DFT results

crystal  symmetry  case  functional  result  experiment
BaLaS2Cl  P4/nmm  -  revPBE0  calculated E_g^dir 1.859 eV  -
V2CrCu intermetallic  P4/mmm  -  r2SCAN  bulk modulus B_0 212 GPa  -
8H-SiC  P63mc  -1.6% biaxial strain in the (11-20) plane  TASK  electron band mass 0.35 m_0  unstrained SiC (phase not stated): electron mass 0.6 m_e (mean value)
CoNi4Ru2Ge4 (cobalt nickel ruthenium germanide)  P3m1  -  PBEsol  mean atomic volume 12.7 Å³ per atom  -